Computed values

Crystal  Space group  Method  C44 [GPa]  Polycrystalline Poisson's ratio ν (Hill average)  Speed of sound (longitudinal, polycrystalline) [km/s]  Polycrystalline shear wave velocity [km/s]  Debye temperature (elastic) [K]
LaPtBN  P4/nmm  PET-OMAD-S (machine-learned potential)  29.83  0.324  4.796  2.445  335.7